Crystal & System & Theory & Remark & Harmonic wavenumber [cm-1] \\
\hline
α-cristobalite SiO2(101) with 4.9 single silanols per nm² & loss peak (mostly the O-H stretch of weakly hydrogen-bonded OH bonded to Si) in the infrared difference spectrum (after less before, reacting groups only, field normal to the surface, 20 cm-1 line width) of the step O-H* + Hf(OMe)4 → O-Hf(OMe)3* + MeOH, 1.6 nm² cell & r2SCAN+rVV10 & such values missed their lab check in r2SCAN+rVV10; the product may have lower forms & 3697 \\
clean Si(111)-2×2 with adatoms & band of the scissor of BH2 bonded to Si (one mode per cell) at the reacting site after the step BH3(g) → BH2* + H* (at an adatom and the nearest rest atom (bare Si and bare Si)), supercell cross-section 1.5 nm² & rev-vdW-DF2 & the product may have lower forms & 1096 \\